Simulation summary

compound	system	method	remark	result
gaseous Co(CF3)(CO)3	name: tricarbonyl(trifluoromethyl)cobalt	ωB97M-V//ωB97X-D3(BJ)	a ground state's spin is unsure	cation energy change on optimisation from the neutral molecule's geometry -0.58 eV; energy change of the anion on relaxation from the neutral geometry -0.70 eV
gaseous Te(NH2)(NHtBu)	name: amido(tert-butylamido)tellurium	ωB97M-V//ωB97X-D3(BJ)	the ion is at best metastable	cation energy change on optimisation from the neutral molecule's geometry -0.74 eV
gaseous Ni(Me-amd)2	name: bis(N,N'-dimethylacetamidinato)nickel	ωB97M-V//ωB97X-D3(BJ)	-	cation energy change on optimisation from the neutral molecule's geometry -0.24 eV
gaseous PH(NEt2)2	name: bis(diethylamino)phosphine	ωB97M-V//ωB97X-D3(BJ)	-	cation energy change on optimisation from the neutral molecule's geometry -0.77 eV
gaseous YCp2(SiH3)	name: bis(cyclopentadienyl)(silyl)yttrium	ωB97M-V//ωB97X-D3(BJ)	-	E(cation, rearranged minimum) − E(cation, neutral geometry) -0.73 eV; energy change of the anion on relaxation from the neutral geometry -0.11 eV